Calculated properties

| Compound | Case | Theory | Remark | Vertical defect level above the valence band edge of amorphous InGa3Zn2O8, charge state -1 to -2 [eV] | Ionic relaxation energy in charge state -2 after a vertical transition from charge state -1 [eV] | Vertical defect level above the valence band edge of amorphous InGa3Zn2O8, charge state -2 to -1 [eV] | Ionic relaxation energy in charge state -1 after a vertical transition from charge state -2 [eV] | Mass-weighted structural difference between the equilibrium geometries in charge states -1 and -2 [amu^½ Å] |
|---|---|---|---|---|---|---|---|---|
| interstitial oxygen near the interface between amorphous HfO2 and the underlying amorphous InGa3Zn2O8 | interface 2, depth 4.1 Å into a-HfO2, CN(Hf) = 2 and CN(O) = 1 for charge 0, CN(Hf) = 5 for charge -2 | hybrid DFT (HSE06) | one site in one model; a metastable level; not converged with the cell's size; its depth differs with its charge; this method missed its lab check; includes rebonding | 3.41 | 1.98 | 0.22 | 1.21 | 16.9 |